DFT (PBEsol) run on IrPtSi2 [Pmc21], +1.8% shear strain between [010] and [100] finished: mean nearest-neighbor separation = 2.402 Å, minimum distance from Si to its nearest neighbors = 2.390 Å, maximum distance from Si to its first-shell neighbors = 2.841 Å